Simulation summary

At the r2SCAN level, HfSeTe (I212121) shows a median optical excitation energy of 4.366 eV.
According to r2SCAN, monoclinic Cu2CdSiSe2Te2 (C2, No. 5) (on the lattice of Cu2CdSiS2Te2) has a median optical excitation energy of 4.340 eV.
At the r2SCAN level, orthorhombic Rb2TlPO4 (Imm2, No. 44) (on the lattice of K2TlPO4) shows a median optical excitation energy of 10.52 eV.
At the PBEsol level, tetragonal Sr4Zr3O10 (I4/mmm, No. 139) shows a median optical excitation energy of 7.959 eV.
At the r2SCAN level, tetragonal Cs5AuO2S (P4/mmm, No. 123) shows a median optical excitation energy of 6.686 eV.
According to PBEsol, trigonal Rb2KNb3O9 (P3m1, No. 156) (at 12 GPa) has a median optical excitation energy of 5.494 eV.
At the LDA level, PbS (Cmcm) (at 8 GPa) shows a median optical excitation energy of 2.830 eV.
At the revTPSS level, orthorhombic Y2Ga4ScAlN8 (Amm2, No. 38) (-3% uniaxial strain along [001]) shows a median optical excitation energy of 5.796 eV.
At the PBEsol level, tetragonal ordered Ga0.8Al0.2P (I-4m2, No. 119) (at 4.5 GPa) shows a median optical excitation energy of 4.620 eV.
At the AK13 level, cubic KNbO3 (+2% uniaxial strain along [001]) shows a median optical excitation energy of 5.128 eV.
According to TASK, monoclinic Pd2PtHg2O8 (C2/m, No. 12) has a median optical excitation energy of 3.978 eV.
At the PBEsol level, hexagonal CaH2 (started as P63/mmc) shows a median optical excitation energy of 5.024 eV.
According to r2SCAN, orthorhombic CsPbI3 (Cmcm, No. 63) has a median optical excitation energy of 5.085 eV.
At the MS1 level, orthorhombic MgAg2GeSe4 (Fmm2, No. 42) shows a median optical excitation energy of 4.610 eV.
At the G0W0+BSE level, tetragonal Mg2Ti2Ir2InAl (P-4m2, No. 115) (+1% biaxial strain in the (001) plane) shows a median optical excitation energy of 2.635 eV.
At the PBEsol level, monoclinic CdNb2O6 (C2/m, No. 12) (-3.6% biaxial strain in the (001) plane, other dimensions held) shows a median optical excitation energy of 7.490 eV, an E(ε) − E(0) of 34.30 meV atom⁻¹ and a mean in-plane stress (negative in compression) of -11.99 GPa.